amorphous In-Ga-Zn oxide (In:Ga:Zn = 3:1:1), In atom (bonded to 6 O; 3.77 Å from the defect) at an O vacancy holding two H (charge 0; as two H on metals; the missing O was bonded to 3 In; nearest metals In at 2.0 Å, In at 2.2 Å, In at 2.5 Å, Zn at 2.6 Å and In at 3.6 Å) by r2SCAN meta-GGA (remark: not checked against measurements; a learned potential made the glass; with the core hole its sign may differ) → initial-state indium 1s core-electron binding energy minus its mean value in the film without defects 0.13 eV, initial-state indium 1s core-electron binding energy minus that of the same atom without the defect -0.03 eV
Si(100)-(2×1), with one Cl on each dimer atom, etch step (*Si)2GeCl2 + Cl2(g) → (*Si)GeCl3 + *SiCl (Cl2 breaking the Ge-Si back bond; once the site has reacted with 1 Cl2; Ge in place of the reacting Si atom), 1.18 nm² cell by HSE06-D3(BJ)//r²SCAN+rVV10 with a ωB97M-V cluster correction (remark: r2SCAN+rVV10 missed its lab check on barriers; a lower path may exist; includes the strain of a crowded layer) → energy barrier from the adsorbed state 0.92 eV, transition-state energy relative to the separated reactants 0.75 eV, activation energy of the reverse reaction 3.12 eV, maximum energy climb along the reaction path, from any state to a later one 0.92 eV
the reaction CCC(CH2)CO* → CH2CCC* + CO* on Ru(10-15) by harmonic transition-state theory on RPBE//rev-vdW-DF2 → log10 k$_{fwd}$ (s⁻¹) at 200 °C 8.6, log10 k$_{fwd}$ (s⁻¹) at 300 °C 9.5, log10 k$_{fwd}$ (s⁻¹) at 400 °C 10.2, log10(k$_{rev}$/s⁻¹) at 300 °C, per site at unit coverages 3.7
amorphous In-Ga-Zn oxide (In:Ga:Zn = 1:2:1), O atom (bonded to 2 Ga and 1 Zn at 1.80 to 1.95 Å), defect-free, quenched sample 3 by r2SCAN meta-GGA (remark: such values missed their lab check; a learned potential made the glass) → oxygen-17 quadrupolar coupling C_Q 5.19 MHz, EFG asymmetry parameter η 0.30